Simulation summary

La4Ni3Ir in Pmm2 / r²SCAN / volume-normalized absorption cross section of a small nanosphere in water (400–700 nm): 14 μm²/μm³ / volume-normalized absorption cross section of a small nanosphere in water (700–1350 nm): 5.0 μm²/μm³
Ta4CoB in P4/mcc / r²SCAN / bulk modulus: 247 GPa